Computed values

According to r2SCAN+D4, AuTeCl7 in No. 2 has a formation energy of -0.65 eV/atom. At the r²SCAN level, NaYAsBr in No. 123 shows a formation energy of -1.78 eV/atom. According to r²SCAN, BaRh5Ge3 in No. 63 has a formation energy of -0.57 eV/atom. At the r2SCAN+rVV10 level, TlAl4As5 in I-4 shows a formation energy of -0.46 eV/atom. At the rev-vdW-DF2 level, β-PbO shows a formation energy of -1.18 eV/atom. When it is measured, the formation enthalpy is -217.3 kJ/mol (massicot, 298 K). At the r²SCAN level, WReB2 in No. 109 shows a formation energy of -0.21 eV/atom. At the r2SCAN+D4 level, AuXeF7 in No. 1 shows a formation energy of -0.90 eV/atom. According to r²SCAN, Rb3VO4 in No. 121 has a formation energy of -2.29 eV/atom. According to r2SCAN+U, Co3TiO5 in No. 12 has a formation energy of -1.91 eV/atom. At the r2SCAN+rVV10 level, Mg2ZrBr6 in No. 11 shows a formation energy of -1.62 eV/atom. According to r²SCAN, RbMg2PS in No. 107 has a formation energy of -1.16 eV/atom. At the r2SCAN+rVV10 level, NO3I in No. 19 shows a formation energy of -0.12 eV/atom. At the r2SCAN+rVV10 level, BaMgTeSe in P63mc shows a formation energy of -1.63 eV/atom. At the optB86b-vdW level, POI3 in P21/m shows a formation energy of -0.46 eV/atom. At the GGA-PBE level, Cs2Ga2Se5 in No. 15 shows a formation energy of -0.89 eV/atom. At the r²SCAN level, RbCu4Se3 in P4/mmm shows a formation energy of -0.45 eV/atom.